Simulation summary

* ZrTi4Mn5 [P4/mmm]: r2SCAN interband ε2 (3 eV) 16, interband ε2 (5 eV) 9.3
* HfZr8 [P6/mmm]: r2SCAN electrons per atom (filled shells, Hf 5d) 2.8, band centre from the Fermi level (filled shells, Hf 5d) -1.69 eV, electrons per atom (filled shells, Zr 4d) 3.1, band centre from the Fermi level (filled shells, Zr 4d) -1.54 eV
* TlCuPuS3 [Cmcm]: r2SCAN electrons per atom (filled shells, Tl 6s) 1.9, band centre from the valence band top (filled shells, Tl 6s) -4.46 eV, electrons per atom (filled shells, Tl 6p) 0.8, electrons per atom (filled shells, Cu 3d) 9.6, band centre from the valence band top (filled shells, Cu 3d) -2.17 eV, electrons per atom (filled shells, Pu 6d) 2.5
* La3Al4Sn2 [P-62m]: r2SCAN electrons per atom (filled shells, Sn 5s) 1.3, band centre from the Fermi level (filled shells, Sn 5s) -7.59 eV, electrons per atom (filled shells, Sn 5p) 2.7, band centre from the Fermi level (filled shells, Sn 5p) -2.32 eV